DFT results

We ran HSE06 on SrCd2I6 (#164) and found that its calculated bandgap is 3.3 eV.
When Li3Ti2B6 (#187) is calculated with r²SCAN, the calculated bandgap is 0.0 eV.